Computed values

CsI₆KLaRb (space group R3, no. 146)
functional: mBEEF
formation energy: -1.84 eV per atom

Zn5S3Se2 (space group R-3m)
functional: PET-MAD-S 1.6 (machine-learned potential)
formation energy: -0.64 eV per atom

Li₂Sr₂Te₅Th (space group C2/m, no. 12)
functional: SevenNet-l3i5 (machine-learned potential)
formation energy: -1.36 eV per atom

Pt3STe4Se (space group R3)
functional: SCAN+rVV10
formation energy: -0.50 eV per atom

Al₄Ga₂LaPd (space group P4/mmm, no. 123)
functional: PET-MAD-S 1.6 (machine-learned potential)
formation energy: -0.65 eV per atom

HgSSeZn (space group Cm, no. 8)
functional: PET-OMat-S (machine-learned potential)
formation energy: -0.43 eV per atom

Al₂N₄SnZn (space group I4̄, no. 82)
functional: DFT-PBEsol
formation energy: -0.78 eV per atom

Au₂MgYZn₂ (space group P3̄m1, no. 164)
functional: revTPSS
formation energy: -0.53 eV per atom

AsGePZn (space group R3m, no. 160)
functional: PET-OMAD-S (machine-learned potential)
formation energy: -0.14 eV per atom

BaF₅Lu (space group P4/mmm, no. 123)
functional: PET-MAD-S 1.6 (machine-learned potential)
formation energy: -4.35 eV per atom

La3SnC (space group I4mm)
functional: DFT (LDA)
remark: doubtful: it includes the strain energy of another functional's geometry
formation energy: -0.21 eV per atom

AlAs₂Na₃ (space group Ibam, no. 72)
functional: vdW-DF-C09
formation energy: -0.54 eV per atom

YCuIn5 (space group P4/mmm)
functional: PET-OMAD-S (machine-learned potential)
formation energy: -0.26 eV per atom

La2Zn2Sn (space group Immm)
functional: BEEF-vdW
formation energy: -0.48 eV per atom

SrIn2O4 (space group Pnma)
functional: rMS-RPBEl
remark: doubtful: it includes the strain energy of another functional's geometry
formation energy: -1.80 eV per atom

InPdPtSc (space group F4̄3m, no. 216)
functional: optB88-vdW
formation energy: -0.91 eV per atom